Calculated properties

## Zn4Se3Te (I-42m), neutral Zn-on-Te antisite, 32-atom cell, from the pure elements
mBEEF results
remark: doubtful: it includes the strain energy of another functional's geometry
ΔE_f: 3.9 eV

## TiMo7 (P4/mmm), neutral Mo vacancy (site 4 of 4), 32-atom cell, Ti-rich
DFT (r2SCAN) results
ΔE_f: 3.5 eV

## orthorhombic MnAu5Cu2 (Pbam), neutral point defect V_Mn, 32-atom cell, from the pure elements
DFT (PBEsol) results
ΔE_f: 0.6 eV

## Sr8Sb5Te (I-4), neutral Sr vacancy (site 2 of 2), 28-atom cell, from the pure elements
DFT (PBEsol) results
ΔE_f: 3.6 eV

## tetragonal TaRhCu2 (I-4m2), neutral point defect V_Cu (site 1 of 2), 36-atom cell, from the pure elements
DFT (r2SCAN) results
ΔE_f: 0.9 eV

## Mo5RuAl2 (P-4m2), neutral Al-on-Ru antisite, 32-atom cell, from the pure elements
DFT (r2SCAN) results
ΔE_f: 0.7 eV

## trigonal HfPt4Se10 (P-3m1), neutral point defect V_Se (site 1 of 5), 45-atom cell, from the pure elements
MACE-MPA-0 (machine-learned potential) results
remark: doubtful: it includes the strain energy of another functional's geometry
ΔE_f: 1.5 eV

## ordered InTe0.5Se0.5, neutral point defect V_In (next to 1 In and 3 Te) in a sheet, 36-atom cell, from the pure elements
DFT (r2SCAN) results
ΔE_f: 2.7 eV

## trigonal HfMoAs (P31m), neutral point defect H_i, 27-atom cell, from the pure elements
DFT (PBEsol) results
ΔE_f: -0.2 eV

## trigonal ordered Cd0.25Zn0.75S0.75Se0.25 (P3m1), neutral point defect V_Zn (site 5 of 6), 48-atom cell, from the pure elements
hybrid DFT (HSE06) results
remark: doubtful: it includes the strain energy of another functional's geometry
ΔE_f: 4.9 eV

## hexagonal Yb2Sn (P6_3/mmc), neutral point defect Xe_i, 36-atom cell, Sn-rich
SevenNet-l3i5 (machine-learned potential) results
ΔE_f: 2.9 eV

## tetragonal MgSc2InN (P4/mmm), neutral point defect Sc_Mg, 30-atom cell, from the pure elements
hybrid DFT (HSE06) results
remark: doubtful: it includes the strain energy of another functional's geometry
ΔE_f: -1.1 eV

## monoclinic Ba2Cu2SSe2 (C2/m), neutral point defect S_Se, 28-atom cell, from the pure elements
PBEsol+D3(BJ) results
remark: doubtful: it includes the strain energy of another functional's geometry
ΔE_f: -0.2 eV

## Cd3Zn2S3Se2 (Imm2), neutral Li interstitial, 30-atom cell, from the pure elements
DFT (r2SCAN) results
ΔE_f: 0.2 eV

## cubic Ti4P3 (I-43d), neutral point defect N_i, 28-atom cell, P-rich
BLYP results
remark: doubtful: it includes the strain energy of another functional's geometry
ΔE_f: 1.7 eV

## trigonal Ga3Al3As4Sb2 (P3m1), neutral point defect As_Sb (next to 3 Al and 1 Ga), 48-atom cell, from the pure elements
DFT (r2SCAN) results
remark: doubtful: it includes the strain energy of another functional's geometry
ΔE_f: -0.9 eV

## trigonal ordered Hf0.6Zr0.4SSe (P3m1), neutral point defect S_Se (site 1 of 5), 45-atom cell, from the pure elements
HSE06+D3(BJ) results
remark: doubtful: it includes the strain energy of another functional's geometry
ΔE_f: -0.4 eV

## Cu3ZnAl2 (Imma), neutral Cu vacancy (14-fold site), 24-atom cell, from the pure elements
DFT (PBEsol) results
ΔE_f: 0.3 eV

## K3Mn2O8 (R-3m), neutral Mn vacancy, 26-atom cell, from the pure elements
mBEEF results
remark: doubtful: it includes the strain energy of another functional's geometry
ΔE_f: 12.1 eV

## trigonal Ba3Ti2PbO9 (P-3m1), neutral point defect V_O (next to 2 Ti), 30-atom cell, from the pure elements
vdW-DF-cx results
remark: doubtful: it includes the strain energy of another functional's geometry
ΔE_f: 1.8 eV

## orthorhombic BaZnGa (Pnma), neutral point defect V_Ga, 24-atom cell, from the pure elements
rev-vdW-DF2 results
remark: doubtful: it includes the strain energy of another functional's geometry
ΔE_f: 1.0 eV

## orthorhombic ordered Cd0.5Hg0.5S0.25Te0.75 (Pmm2), neutral point defect V_Cd (next to 2 S and 2 Te), 32-atom cell, from the pure elements
SOGGA results
remark: doubtful: it includes the strain energy of another functional's geometry
ΔE_f: 2.5 eV

## Pb3Sn2S5 (Immm), neutral H interstitial, 30-atom cell, from the pure elements
DFT (LDA) results
remark: doubtful: it includes the strain energy of another functional's geometry
ΔE_f: 1.0 eV

## NbMoPt2Al4 (Pmm2), neutral Mo vacancy, 32-atom cell, from the pure elements
DFT (PBEsol) results
ΔE_f: -0.2 eV

## Al4P2AsSb (Amm2), neutral As-on-Sb antisite, 48-atom cell, from the pure elements
DFT (PBEsol) results
ΔE_f: -1.0 eV

## orthorhombic Sc3Mn2PdGe3 (Amm2), neutral point defect V_Sc (site 1 of 2), 36-atom cell, from the pure elements
PET-OMat-S (machine-learned potential) results
remark: not the ground state
ΔE_f: 3.2 eV

## monoclinic Mg5In2Ga (C2/m), neutral point defect Mg_i, 32-atom cell, from the pure elements
DFT (LDA) results
remark: doubtful: it includes the strain energy of another functional's geometry
ΔE_f: 0.6 eV

## rhombohedral Ta3Mo5 (R3m), neutral point defect V_Ta (next to 4 Mo and 4 Ta), 32-atom cell, Ta-rich
DFT (PBEsol) results
ΔE_f: 3.5 eV

## monoclinic ordered Hf0.5Ti0.5NbO4 (Pm), neutral point defect V_O (site 1 of 8), 24-atom cell, from the pure elements
MACE-MPA-0 (machine-learned potential) results
remark: doubtful: it relaxed to a cell whose proportions differ from the given one's by over 8%
ΔE_f: 5.5 eV

## Nb11W (Immm), neutral Nb vacancy (site 4 of 5), 36-atom cell, Nb-rich
GAM results
remark: doubtful: it includes the strain energy of another functional's geometry
ΔE_f: 4.3 eV

## tetragonal Y2RuNi3P4 (P-4m2), neutral point defect P_i, 30-atom cell, from the pure elements
hybrid DFT (HSE06) results
remark: doubtful: it includes the strain energy of another functional's geometry
ΔE_f: 2.9 eV

## monoclinic InGa5AlSb7 (Cm), neutral point defect V_Sb (site 4 of 7), 28-atom cell, from the pure elements
DFT (PBEsol) results
ΔE_f: 2.2 eV